| formula | symmetry | theory | rigidity modulus [GPa] | tensile modulus [GPa] |
|---|---|---|---|---|
| HoScO2Cl2 | Pmmn, orthorhombic | r2SCAN+rVV10 | 30 | 74 |
| TaVCr | Imma | DFT (r2SCAN) | 99 | 260 |